- gas-phase dissociative electron attachment e⁻ + Mo(NtBu)2H → Mo(NtBu)2 + H⁻: ωB97M-V//ωB97X-D3(BJ) (remark: not checked against measurements; a ground state's spin is unsure) thermochemical threshold energy at 0 K 2.37 eV
- fragmentation of an isolated WCl5(AsH3) molecule into WCl5⁻ and AsH3 upon electron attachment: B2GP-PLYP-D3(BJ)//ωB97X-D3(BJ) (remark: not checked against measurements) thermochemical threshold energy at 0 K -2.57 eV